formula; functional; remark; per-path rate constant for hopping in the lowest-barrier direction at 25 °C [s⁻¹]; per-path rate constant for hopping in the lowest-barrier direction at 100 °C [s⁻¹]; per-path rate constant for hopping in the lowest-barrier direction at 250 °C [s⁻¹]; per-path rate constant for hopping in the lowest-barrier direction at 400 °C [s⁻¹]
a single W adatom on Ru(0001) with Pt in a quarter of its top layer; transition-state theory on r2SCAN+rVV10; "not checked against measurements; the added element's arrangement is assumed"; 7.5e-11; 2.4e-06; 0.33; 240
single Ni atom adsorbed on Os(0001); transition-state theory on RPBE with r2SCAN+rVV10's prefactor; the same calculation in r2SCAN+rVV10 missed its lab check on barriers; 2.4e+07; 2.6e+08; 4.1e+09; 1.9e+10
isolated Os atom adsorbed on the basal plane of single-layer 1T-HfS2; transition-state theory on HSE06//r2SCAN+rVV10; "the same calculation in r2SCAN+rVV10 missed its lab check on barriers; assumes that the spin changes freely along the path; the prefactor is assumed, and may be tenfold off"; 0.0056; 7.4; 29000; 3e+06
lone Co atom adsorbed on Ag(111) with both in-plane lattice constants expanded by 1.5%; transition-state theory on r2SCAN+rVV10; "not checked against measurements; only a scale, as the barrier is under 3 kT"; 2.5e+11; 3.9e+11; 6.3e+11; 8.3e+11